monoclinic S₂Te₇ (C2) by AMSET without the carriers' screening of phonons (r2SCAN's bands fitted to HSE06's, with spin-orbit coupling) -> S (AMSET, p = 10¹⁹ cm⁻³, T = 300 K) 283 μV K⁻¹, Fröhlich scattering rate for holes in the pristine material at 300 K 28.3 per ps, relative contribution of polar optical phonons to hole scattering in the pure crystal at 300 K 69 %
AgScSe2 (R-3m), temperature: 300, bands: hse06, carriers: holes, doping: 19 by AMSET without the carriers' screening of phonons (r2SCAN's bands fitted to HSE06's, with spin-orbit coupling) -> S (AMSET, p = 10¹⁹ cm⁻³, T = 300 K) 161 μV K⁻¹, p-type PF_max (AMSET, 300 K) 2.5 μW/(cm K²), p-type PF_max (AMSET, best axis, 300 K) 11.7 μW/(cm K²), best-to-worst-axis S²σ ratio at 300 K from AMSET, at the hole concentration that maximises the best-axis S²σ 1.7, maximum p-type thermoelectric figure of merit at 300 K (assumed κ_L) 0.07